* wurtzite Al$_{0.67}$Sc$_{0.33}$N with Hf on 8.33% of the cation sites and C on 8.33% of the anion sites, stress-free, one quasi-random Al28Sc16Hf4C4N44 cell: r²SCAN+rVV10 static dielectric tensor component ε$_{11}$ = ε$_{22}$ at constant strain (3 ∥ c) 10.27, static k value along c at fixed strain 16.46
* calcium-doped wurtzite ZnS (4.17% of cation sites), stress-free, one quasi-random Zn46Ca2S48 cell: HSE06 (remark: not checked against measurements) static dielectric tensor component ε$_{11}$ = ε$_{22}$ at constant strain (3 ∥ c) 8.11, static k value along c at fixed strain 8.67, basal-plane high-frequency permittivity ε$_∞$,11, 3 ∥ c 5.01, ε$_∞$ parallel to c 5.09
* GaN:P (wurtzite, 8.33% of anion sites substituted), stress-free, Ga48P4N44 cell: r²SCAN (remark: not checked against measurements) static dielectric tensor component ε$_{11}$ = ε$_{22}$ at constant strain (3 ∥ c) 10.21, static k value along c at fixed strain 11.48
* GaN (wurtzite), Ca content 16.7% and Si content 16.7% of cation sites, (0001) film at 0% biaxial strain, one quasi-random Ga32Ca8Si8N48 cell: GGA-PBEsol (remark: not checked against measurements) static dielectric tensor component ε$_{11}$ = ε$_{22}$ at constant strain (3 ∥ c) 11.31, static k value along c at fixed strain 12.59
* GaN (wurtzite), Ca content 8.33% and Si content 8.33% of cation sites, (0001) film at 0% biaxial strain, one quasi-random Ga40Ca4Si4N48 cell: r²SCAN (remark: not checked against measurements) static dielectric tensor component ε$_{11}$ = ε$_{22}$ at constant strain (3 ∥ c) 10.17, static k value along c at fixed strain 11.10
* magnesium-doped wurtzite ZnS (50% of cation sites), stress-free, one quasi-random Zn24Mg24S48 cell: r²SCAN (remark: not checked against measurements) static dielectric tensor component ε$_{11}$ = ε$_{22}$ at constant strain (3 ∥ c) 7.25, static k value along c at fixed strain 7.74, basal-plane high-frequency permittivity ε$_∞$,11, 3 ∥ c 4.48, ε$_∞$ parallel to c 4.57